First-principles data

[HSE12s] Ta4Ga2N(100) surface (space group Pbam), 7.2 Å film: theoretical electronic band gap = 0.00 eV
[DFT (PBEsol)] CdAs4 (space group P21/c), point defect Se_As (4-fold site), 1 in 24: substitution energy E_sub = 0.07 eV